| compound | space group | functional | shear modulus [GPa] | Young's modulus [GPa] |
|---|---|---|---|---|
| CaPt5 | P6/mmm | r²SCAN | 80 | 209 |